First-principles data

ScCl (No. 166), ultrathin sheet, 3 layers by rVV10 → work function 4.7 eV
Pt2GeSi(100) (No. 51), 4.9 Å film by DFT-PBEsol (remark: doubtful: the k-mesh, or the interpolation on it, may be too coarse) → work function 5.0 eV